Calculated properties

a-HfO2/a-SiO2 MIM structure (TiN(001) electrodes, added O dose of 1.7 × 10¹⁴ atoms/cm²), Hf atom (bonded to 5 O at 2.00 to 2.35 Å and 1 F at 2.04 Å; bonded to the added F; 3.7 Å into the amorphous HfO2 from the electrode's outer plane) at F on O's site (2.1 Å into the amorphous HfO2 from the electrode's outer plane) in a stack by r2SCAN (remark: one small model of the interface; the stack has a lower, rebuilt form) → Bader charge of Hf (ground state) 2.71 e
wurtzite GaN [P6_3mc], Mn substituting for Ga adjacent to F substituting for N, charge +1, spin 5/2, about Cs symmetry, nucleus: Ga with 4 N at 1.90 to 1.97 Å, 3.2 Å from the atom with the most spin, mean of 2 alike by DD-PBE0 on HSE06 geometries (remark: the sign means little, as η is near 1) → quadrupole coupling eQVzz/h of ⁶⁹Ga 11.5 MHz
beta-Ga2O3 [C2/m], interstitial Li adjacent to Al substituting for Ga, charge +1, on the Ga site with 6 O at 1.94 to 2.07 Å, atom: O with 1 Li at 1.76 Å, 2 Ga at 1.90 to 2.00 Å and 1 Al at 1.92 Å, 1.8 Å from the defect by r2SCAN → Bader charge of O (ground state) -1.43 e, change in the Bader charge of O (from the perfect crystal) -0.13 e
amorphous SiO2 with 4.1 F per nm², etch step (*O)3SiF + H2O(g) → (*O)2SiF(OH) + *OH (H2O breaking the Si-O back bond), at the Si that starts bonded to F at 1.56, O at 1.61, O at 1.62 and O at 1.64 Å, whose 1.62 Å bond breaks, 1.45 nm² cell by r2SCAN+rVV10 (remark: one patch of a glass that a learned potential made; one site of one small amorphous model; the surface is metastable, as it has a lower form) → change in the cell's outward dipole (at the transition state, from the surface before the step) 0.40 e Å, change in the cell's outward dipole (with the products adsorbed, from the surface before the step) 0.08 e Å
α-Al2O3 [R-3c], O-site vacancy adjacent to an O-site vacancy, total magnetic moment 1 μB for q = +1 and 0 μB for q = 0 by r2SCAN (remark: such values missed their lab check) → emission width at 0 K (electron capture at charge +1) 0.67 eV, emission width at 0 K (hole capture at charge 0) 0.68 eV
SiCl2I* → SiClI* + Cl* on Co/Si-terminated CoSi2(110) by optB88-vdW//rev-vdW-DF2 (remark: not checked against measurements) → reaction energy (each species adsorbed separately) 0.17 eV
(001)-oriented monoclinic P21/c Hf0.5Zr0.5O2 between two O-ended IrO2(100) electrodes, short-circuited, 8 cation planes thick, ordered alloy, clamped to the polar phase's lattice, twofold axis a along the polar phase's long axis, rutile IrO2 strained to fit the film, abrupt single-domain model, at the narrower of its two interfaces by r2SCAN+rVV10 (remark: not checked against measurements; the film reconstructed here) → areal density of contacts from the film's Zr to the electrode's O 5.0 per nm², shortest length of contacts from the film's Zr to the electrode's O 2.10 Å, mean length of contacts from the film's Zr to the electrode's O 2.40 Å, areal density of contacts from the film's Hf to the electrode's Ir 7.6 per nm², shortest length of contacts from the film's Hf to the electrode's Ir 2.75 Å, mean length of contacts from the film's Hf to the electrode's Ir 3.31 Å
ferroelectric Pca2_1 Hf0.5Zr0.5O2(111) film sandwiched between Ru(0001) electrodes under short-circuit conditions, 6 cation planes thick, ordered alloy, hcp Ru strained to fit the film, abrupt single-domain model, polarization counted from cubic fluorite, with Mg in place of all the outermost cations and 1 O removed for each outermost cation at its top interface, at the top electrode by LDA on r2SCAN+rVV10 geometries (remark: the same calculation in r2SCAN+rVV10 missed its lab check; includes any change in the interface's bonding) → change in the electron barrier on polarization switching (pointing away from the electrode minus toward it) 0.56 eV
orthorhombic IrSi [Pnma], (010) cleavage, MnP-type, b < a < c, cleaved between atomic layers 1.63 Å apart, both faces terminated by Ir and Si by r2SCAN (remark: not checked against measurements; r2SCAN probably overstates the clean faces' magnetism) → relaxed work of separation (both faces together, in the 1×1 cell) 4.13 J/m², rigid work of separation (both faces together, unrelaxed) 4.67 J/m², peak traction (in rigid separation) 29.9 GPa, opening at the peak traction 0.7 Å, rigid work of separation per broken bond 1.01 eV
pristine (101) facet of anatase TiO2, O atom (bonded to C, and to Ti of the surface) of intact adsorbed CoCp(CO)2, adsorption density 0.86 nm⁻² by r2SCAN on r2SCAN+rVV10 geometries → Bader charge of O (ground state) -1.21 e, Bader charge of O (with the core hole, counting its charge) -0.73 e, adsorbate's gain of Bader electrons with the core hole (which overstates the charge transfer) 0.10
polar orthorhombic HfO2 [Pca2_1], O-site vacancy adjacent to Al substituting for Hf, charge 0, spin 1/2, on the O site with 4 Hf at a mean 2.18 Å, about C1 symmetry, nucleus: O with 3 Hf at 2.04 to 2.15 Å, 5.09 Å from the atom with the most spin by HSE06 (remark: the electron may be partly the host's own) → principal ¹⁷O hyperfine value (smallest in size) -8.10 MHz, principal ¹⁷O hyperfine value (middle in size) -8.14 MHz, principal ¹⁷O hyperfine value (largest in size) -13.3 MHz, core-polarization part of the isotropic ¹⁷O hyperfine coupling 1.15 MHz
V_O near the orthorhombic HfO2(100)/amorphous SiO2 interface, 2-coordinated site (all Si) in amorphous SiO2, 4.6 Å away from interface 2 by HSE06 (remark: one site in one model; a metastable level; not converged with the cell's size; this method missed its lab check; includes rebonding) → vertical level above valence band of orthorhombic HfO2 (charge +1 to +2) 0.48 eV, relaxation energy after the vertical transition (charge +1 to +2) 3.17 eV, mass-weighted displacement ΔQ between the charge states (+2/+1) 11.3 amu^½ Å
indium zinc oxide (amorphous, 1 In per 2 Zn), O atom (of a hydroxyl; neighbours Zn at 2.05 Å (which has 4 O), Zn at 2.10 Å (5 O), In at 2.30 Å (6 O); H at 0.969 Å; 0.97 Å from the defect) at interstitial H (charge +1; as a hydroxyl; nearest metals Zn at 2.4 Å, Zn at 2.5 Å, Zn at 2.6 Å, Zn at 2.7 Å and In at 2.7 Å), broadened by 1 eV, energy scale aligned to the experimental peak of ZnO by LAK with a full core hole on r2SCAN geometries (remark: not checked against measurements; a learned potential made the glass) → peak cross-section of the O K-edge absorption (1st of 3 peaks) 1.25 Mb, peak cross-section of the O K-edge absorption (2nd of 3 peaks) 0.96 Mb, peak cross-section of the O K-edge absorption (3rd of 3 peaks) 0.51 Mb
N(CH3)3* → CH3N(CH2)CH3* + H* on Al/Ru-terminated RuAl(110) by rev-vdW-DF2 (remark: this method missed its lab check) → activation barrier from the adsorbed reactant 0.60 eV, energy of the transition state relative to the gas-phase reactant -0.51 eV
monoclinic ZrO2 [P2_1/c], Cl substituting for O adjacent to C substituting for O, charge -2, spin 1/2, on the O site with 4 Zr at a mean 2.21 Å and the O site with 3 Zr at a mean 2.09 Å, about C1 symmetry, nucleus: O with 4 Zr at 2.11 to 2.31 Å, 2.11 Å from the atom with the most spin by PBEsol on HSE06 geometries → isotropic ¹⁷O hyperfine coupling a 2.40 MHz, axial ¹⁷O hyperfine coupling b (A∥ = a + 2b) -5.64 MHz, quadrupole coupling eQVzz/h of ¹⁷O -0.30 MHz, net spin on the atom (in its Voronoi cell) 0.065 electrons
amorphous In-Ga-Zn oxide (In:Ga:Zn = 3:1:2), Zn atom (bonded to 4 O; 3.14 Å from the defect) at interstitial H (charge +1; as a hydroxyl; nearest metals Zn at 2.3 Å, Zn at 2.5 Å, Zn at 2.8 Å, Ga at 3.1 Å and Zn at 3.1 Å) by r2SCAN (remark: such values missed their lab check; a learned potential made the glass) → quadrupole coupling C_Q of ⁶⁷Zn -20.0 MHz, field-gradient asymmetry η 0.83
individual H atom on the (100) surface of Rh by PBEsol (remark: not checked against measurements) → adsorption energy from the free atom (negative if bound) -3.025 eV
gas-phase formation of SiHCl(OCH3)2 and HCl from SiHCl2OCH3 and CH3OH by protonolysis by ωB97X-D3(BJ) → Si-Cl distance (reacting bond in the first reactant) 2.04 Å, Si-Cl Mayer bond order (reacting bond in the first reactant) 1.17, Hirshfeld charge on the Si in the first reactant 0.41 e, H-O distance (reacting bond in the second reactant) 0.96 Å, H-O Mayer bond order (reacting bond in the second reactant) 0.98
substitutional Cl on the O site in amorphous In-Zn-O (In:Zn = 1:3) by HSE06 (relaxed in HSE06) (remark: a learned potential made the glass; not checked against measurements; some of the neutral vacancies are shallow in r2SCAN, and may ionise in a larger cell) → standard deviation over sites of the Fermi level, counted upwards from the conduction band minimum, at which the ion takes two electrons and parts into a neutral O vacancy and a distant ion (charge +1) 0.29 eV
CH3 adsorbed on Mo(110) precovered with 2.9 (CH3)3CN per nm², 1.75 nm² cell by optB88-vdW//rev-vdW-DF2 (remark: the same calculation in rev-vdW-DF2 missed its lab check on clean surfaces; the clean surface's cell may differ in width) → change in adsorption energy from the clean surface (positive if weaker) 0.10 eV
an adatom of Ni on free-standing monolayer WS2 (2H) under 4% biaxial tension by rev-vdW-DF2 (remark: not checked against measurements) → formation energy when neutral (from fcc Ni) 1.56 eV
N vacancy near the interface of SiO2 on the polar faces of GaN, Ga-face GaN(0001)/SiO2, interface no. 1, 3.9 Å on the GaN side by HISS (remark: one site in one model; a metastable level in HSE06; the same calculation in HSE06 missed its lab check) → transition level above valence band of GaN (+3/+2) 0.94 eV, transition level above valence band of GaN (+2/+1) 0.86 eV
4H-SiC, interstitial O adjacent to Al substituting for Si, 4H polytype, charge +1, Cs symmetry, local vibrational mode: the 4th highest of 4, an asymmetric Si-O-Al stretch, in a phonon gap by r2SCAN (remark: its lab check passed, but had no case like this) → isotope shift of the harmonic wavenumber (¹⁸O in place of ¹⁶O at the defect's O) -10.4 cm-1, isotope shift of the harmonic wavenumber (¹³C in place of ¹²C at a C 1.97 Å from the defect's Al) -13.2 cm-1
second transition state in the aqueous cleavage of the Si-O bond of Si(OSiH3)(CH3)2-OSiH3 (a cluster model of a low-k organosilicate) by OH⁻ with N(CH3)4⁺, 3 further explicit waters, etchant at 1 mol/L, its parts already together, associative path; at this point: Si-O breaks by ωB97M-V/SMD//B3LYP-D4 → Si-O Wiberg bond order (bond to the leaving group) 0.21, intrinsic atomic orbital charge on the central Si 1.66 e, intrinsic atomic orbital charge on the leaving O -1.05 e